- ordered In$_{0.5}$Ga$_{0.5}$As [R3], neutral In vacancy (V$_{In}$) (site 2 of 2), 32-atom supercell, referenced to the pure elements: r2SCAN+rVV10 defect formation energy 2.42 eV